Simulation summary

Within vdW-DF, Re₂MoS₄SeTe (Cm, no. 8) (remark: doubtful: it includes the strain energy of another functional's geometry) is found to have an excess enthalpy over a mechanical mixture of Cm Mo₃S₄SeTe and Cm Re₃S₄SeTe of -25.78 meV/atom.
ReMo2S4SeTe (Cm) was studied in HSE06+D3(BJ) (remark: doubtful: it includes the strain energy of another functional's geometry), where its excess enthalpy over a mechanical mixture of Cm Mo₃S₄SeTe and Cm Re₃S₄SeTe equals 39.17 meV/atom.